DFT results

We ran r2SCAN meta-GGA on the Fe-Ir-Zn compound FeIr6Zn in P4/mmm and found that its V/N is 14 Å³ per atom.
We ran r2SCAN meta-GGA on the niobium copper silicide NbCuSi in Pnma and found that its real part of the dielectric constant at a wavelength of 633 nm is 7.7 and its absorptive part ε_2 of the complex permittivity for 633 nm light is 20.
When the Mg-In-Sn compound Mg5In2Sn in I4/mmm is calculated with r2SCAN meta-GGA, the nearest-neighbour Mg–In distance is 3.12 Å, the nearest-neighbour Mg–Mg distance is 3.16 Å and the nearest-neighbour Mg–Sn distance is 3.16 Å.
We ran r2SCAN meta-GGA on LaBS3 in P21/m and found that its energy separation between the two highest valence bands is 0.24 eV.